Calculated properties

HISS predicts that Cu4FePt3 in #2 has a net spin moment of 0.43 Bohr magnetons per atom.

DFT (PBEsol) gives BaIr(11-20) surface in #166 (4.4 Å film) (remark: doubtful) a net spin moment of 0.00 Bohr magnetons per atom.

LDA+SOC gives ScFe6Ge6 in P6/mmm (remark: not the ground state) a net spin moment of 0.58 Bohr magnetons per atom.

PBEsol+U gives Cs2I6U in #225 a net spin moment of 0.22 Bohr magnetons per atom.

TM predicts that the (110) surface of CoFe in Pm-3m (5.9 Å film) has a net spin moment of 2.27 Bohr magnetons per atom.

r2SCAN meta-GGA predicts that Co4NiPt(110) surface in #25 (8.2 Å film) has a net spin moment of 1.46 Bohr magnetons per atom.

PBEsol+SOC predicts that NiRh4 in #12 has a net spin moment of 0.12 Bohr magnetons per atom.

HISS gives GdPdTl in #189 a net spin moment of 2.47 Bohr magnetons per atom.

optPBE-vdW predicts that a film with its surfaces parallel to the (100) planes of Fe10Si (about 10 Å thick, with Co for the outermost Fe) has a net spin moment of 2.03 Bohr magnetons per atom.

optPBE-vdW gives a film with its surfaces parallel to the (110) planes of AsMn2 (about 8 Å thick, with Co for the outermost Mn) (remark: doubtful) a net spin moment of 0.59 Bohr magnetons per atom.

OFR2 gives Ba2O5RuSr in #71 a net spin moment of 0.07 Bohr magnetons per atom.

HSE06 hybrid DFT gives Al5Fe4Ni(110) surface in #123 (6.1 Å film) a net spin moment of 1.00 Bohr magnetons per atom.

HSE06 hybrid DFT predicts that CoNi4Pt2(100) surface in #12 (8.4 Å film) has a net spin moment of 1.01 Bohr magnetons per atom.

DFT (PBEsol) gives the (11-20) surface of NaTmS2 in R-3m (3.9 Å film) a net spin moment of 0.50 Bohr magnetons per atom.

rev-vdW-DF2 gives a sheet of tolbachite (CuCl2) in C2/m (3 layers) a net spin moment of 0.31 Bohr magnetons per atom.

rVV10 predicts that a 2D sheet of HoIS in #59 (1 layer) has a net spin moment of 1.33 Bohr magnetons per atom.